DFT results

Task: estimate the DFT-r2SCAN result for Fe2HfN3 [P-3m1, no. 164].
Answer: calculated band gap 0.0 eV

Task: estimate the DFT-r2SCAN result for CeRuRh2B [P4/mmm, no. 123].
Answer: calculated band gap 0.0 eV